Ti5AlSb2 (space group #140) by hybrid DFT (HSE06) -> average DOS within approximately ±0.4 eV of the Fermi level 0.557 states/eV per atom
Mo3PtSe2S2Te4 (space group #8) by DFT (r2SCAN) -> average DOS within approximately ±0.4 eV of the Fermi level 0.317 states/eV per atom, mixing energy relative to Mo3PtS4Te4 and Mo3PtSe4Te4 in the R3m structure 5.515 meV per atom
B2 PdCu (space group #221), Si substituting for Cu, dopant: Si, 25% by DFT (LDA) -> average DOS within approximately ±0.4 eV of the Fermi level 0.388 states/eV per atom
IrCuAl2 (space group Fm-3m), Ga substituting for Al, 1 in 16 by DFT (r2SCAN) -> average DOS within approximately ±0.4 eV of the Fermi level 0.360 states/eV per atom
Sc6As3SeS2 (space group #12) by MGGAC -> average DOS within approximately ±0.4 eV of the Fermi level 0.376 states/eV per atom
L12 NbRh3, Al substituting for Rh, dopant: Al, 16.7% by OFR2 -> average DOS within approximately ±0.4 eV of the Fermi level 0.651 states/eV per atom
CaPd4Al6 (space group P-6m2), neutral Al interstitial, 33-atom cell by DFT (PBEsol) -> average DOS within approximately ±0.4 eV of the Fermi level 0.328 states/eV per atom
MgPt2Ga (space group #123), neutral Pt vacancy, 32 atoms/cell by hybrid DFT (HSE06) -> average DOS within approximately ±0.4 eV of the Fermi level 0.225 states/eV per atom
LaAgZn2 (space group #62) by hybrid DFT (HSE06) -> average DOS within approximately ±0.4 eV of the Fermi level 0.598 states/eV per atom
rubidium hexachlorotechnetate (space group #225), S substituting for Cl, 1-in-24 replacement by DFT (PBEsol) -> average DOS within approximately ±0.4 eV of the Fermi level 0.752 states/eV per atom
Ga4AlN2As3 (space group #160), neutral As vacancy (site 2 of 3), 30 atoms/cell by DFT (PBEsol) (remark: doubtful: it relaxed to a cell whose proportions differ from the given one's by over 8%) -> average DOS within approximately ±0.4 eV of the Fermi level 0.190 states/eV per atom
Hf2Ge (space group #140), Pt substituting for Ge, 1-in-8 replacement by SCAN+rVV10 -> average DOS within approximately ±0.4 eV of the Fermi level 0.612 states/eV per atom
Pt5NiGeSi2 (space group #5), neutral Pt antisite on the Ge site, 36 atoms/cell by MS-PBEl -> average DOS within approximately ±0.4 eV of the Fermi level 0.355 states/eV per atom
Sr2PdAg (space group #11) by DFT (PBEsol) -> average DOS within approximately ±0.4 eV of the Fermi level 0.475 states/eV per atom
Ir3CoSi2 (space group Pmc21) by r2SCAN+rVV10 -> average DOS within approximately ±0.4 eV of the Fermi level 0.510 states/eV per atom, spin polarization near E_F -3.28 %, maximum spin magnetic moment on a single atom 1.533 μ_B
Ag8CuIn5 (space group P3m1) by PBEsol+D3(BJ) -> average DOS within approximately ±0.4 eV of the Fermi level 0.312 states/eV per atom